{"formula": "ordered Mg0.5Cd0.5S", "sg": "P3m1", "xc": "optB86b-vdW", "calculated VBM–CBM gap [eV]": 1.9}
{"formula": "InAl3P2As2", "sg": "P3m1", "xc": "HSE06", "calculated VBM–CBM gap [eV]": 2.3}
{"formula": "AsAuBa2", "sg": "R-3m", "case": "lattice fixed to that of Ba2AuP", "xc": "GW (G0W0 from r2SCAN)", "calculated VBM–CBM gap [eV]": 1.0}
{"formula": "BaLa2SnO6", "sg": "R3", "case": "+3% uniaxial strain along [0001]", "xc": "HSE06", "calculated VBM–CBM gap [eV]": 4.7}
{"formula": "AlCuNi", "sg": "Imma", "xc": "HSE06", "calculated VBM–CBM gap [eV]": 0.0}
{"formula": "MgO3V", "sg": "Cmcm", "xc": "PBEsol+SOC", "calculated VBM–CBM gap [eV]": 0.9}
{"formula": "PbS2Se2Si", "sg": "C2", "xc": "r2SCAN0", "calculated VBM–CBM gap [eV]": 2.1}
{"formula": "ordered In2.5Ga0.5S4", "sg": "I-4", "case": "at p = 8 GPa", "xc": "HISS", "calculated VBM–CBM gap [eV]": 0.0}